First-principles data

Calculations on BaSrFeRuO6 [R-3m] ((2,2) superlattice) with OFR2 yield a net magnetization of 0.7 μ_B/atom.

With r2SCAN, we obtain for Fe2Pt3Ni [P4/mmm] a net magnetization of 1.4 μ_B/atom.

Calculations on NbIrCo2 [Ama2] with PBEsol yield a net magnetization of 0.0 μ_B/atom.

Calculations on a sheet of Mn2SSe2 (two layers, parallel, Se over S) with HSE12s yield a net magnetization of 1.6 μ_B/atom.

Calculations on Cd4CoCu3 [P4/mmm] with HSEsol yield a net magnetization of 0.2 μ_B/atom.

Calculations on PtPdFe3 [I4mm] with r2SCAN yield a net magnetization of 1.9 μ_B/atom.

With r2SCAN, we obtain for Gd3GaO [Pm-3m] a net magnetization of 4.5 μ_B/atom.

Calculations on FeReAu2Ga4 [P2/m] ((2,2) superlattice) with r2SCAN yield a net magnetization of 0.3 μ_B/atom.